DFT results

Crystal & Symmetry & Case & Functional & Remark & Result \\
\hline
ScFe$_{6}$Ga$_{6}$ & No. 71 & (011)-oriented surface, outermost layer half a plane of Fe, subsurface Ga & r2SCAN meta-GGA & - & moment within spheres of topmost atoms (Fe) 2.92 μB \\
Ag$_{2}$MgGeO$_{4}$ & No. 82 & neodymium substituting for silver, Wyckoff position 2c at (0, 0.5, 0.25) & r2SCAN with HSE06 band edges & further charges may be stable; 4f levels left out & transition level above valence band (+2/+1) 1.79 eV; transition level below conduction band (+2/+1) 0.19 eV; transition level below conduction band (+1/0) 0.05 eV \\
Ni$_{5}$Pt & No. 12 & (001)-oriented surface, outermost layer 3 Ni, subsurface Ni$_{2}$Pt and, on the other side, outermost layer Ni$_{2}$Pt, subsurface 3 Ni & r2SCAN meta-GGA & - & mean surface energy 1.97 J/m²; mean tensile surface stress averaged over directions 2.2 N/m \\
Ge$_{3}$N$_{4}$ (germanium(IV) nitride) & No. 220 & (110)-oriented surface, outermost layer half a plane of Ge, subsurface Ge and N & r2SCAN meta-GGA & - & outer atoms move out from slab middle (Ge) -0.05 Å \\
LaGaTe2 & P21/m & F on Te's site, site 2e at 0.7 0.25 0.42 & r2SCAN+rVV10 with HSE06 band edges & further charges may be stable & zero phonon line (hole capture at charge -1) 1.06 eV; relaxation energy (hole capture at charge -1) 0.20 eV; mean phonon energy (hole capture at charge -1) 17 meV; lower bound on the Huang Rhys factor (hole capture at charge -1) 11.8; classical barrier to nonradiative capture (hole capture at charge -1) 0.91 eV; emission peak if radiative (hole capture at charge -1) 0.85 eV \\
C12H24Br2FeN24O6 & P-1 & (1-10) surface, ending in O (out of NO2) over H (out of 3 H), H, H (out of 3 H), Br (out of BrO), O (out of BrO), 2 H (out of 3 H), 2 H (out of 3 H), H, NO (out of NO2) and C2N & r2SCAN+rVV10 & - & tensile surface stress averaged over directions 0.0 N/m \\
AsSe$_{2}$ & No. 12 & - & r2SCAN+rVV10 & - & exfoliation energy 19.9 meV/Å²; exfoliation energy 96 meV/atom; layer ionisation energy 5.16 eV; layer electron affinity 4.11 eV \\
Ba$_{4}$SrGa$_{5}$Sn & No. 187 & (10-10)-oriented surface, outermost layer 2 Ba, subsurface 2 Ga & r2SCAN meta-GGA & - & work function 2.39 eV \\
Cu$_{3}$(AsO$_{4}$)$_{2}$ (cupric arsenate) & No. 2 & (001)-oriented surface, outermost layer 2 O, subsurface Cu, from the bulk band edges & r2SCAN meta-GGA & - & ionization energy 6.99 eV \\
monoclinic HfO2 & P21/c & N on O's site next to a vacancy of O & PBE0 & - & transition level above valence band (+4/+3) 1.61 eV; transition level above valence band (+3/+1) 1.66 eV; transition level above valence band (+1/0) 4.42 eV; transition level above valence band (0/-1) 4.80 eV; transition level above valence band (-1/-2) 5.99 eV \\
delafossite CuScO2 & R-3m & (01-15) surface, ending in half a plane of Cu over ScO2 & r2SCAN meta-GGA & - & calculated gap at face 1.76 eV \\
Cu$_{2}$HgSiSe$_{2}$S$_{2}$ & No. 42 & vacancy on the copper sublattice, at the defect's most favorable μ limit & r2SCAN with HSE06 band edges & - & formation energy with Fermi level at valence band top (charge 0) 0.98 eV; formation energy with Fermi level at valence band top (charge -1) 1.02 eV \\
Ga$_{2}$Te$_{5}$ (digallium pentatelluride) & No. 87 & (101)-oriented surface, outermost layer Te, subsurface Ga, from the bulk band edges & r2SCAN+rVV10 & - & electron affinity 4.19 eV \\
SrCa$_{5}$S$_{6}$ & No. 12 & fluorine substituting for sulfur, Wyckoff position 8j (0.24, 0.33, 0.75), chemical potential limit giving the lowest defect formation energy & r2SCAN with HSE06 band edges & - & formation energy with Fermi level in mid gap -0.47 eV \\
Li$_{4}$Ta$_{3}$NbO$_{12}$ & No. 146 & vacancy on the lithium sublattice, 3a position with (x, y, z) = (0, 0, 0.5) & r2SCAN with HSE06 band edges & - & unpaired electrons (charge +1) 0.00; unpaired electrons (charge 0) 1; unpaired electrons (charge -1) 0.00 \\
TiV$_{3}$O$_{9}$ & No. 15 & - & r2SCAN meta-GGA & - & net magnetic moment 0.08 μB/atom \\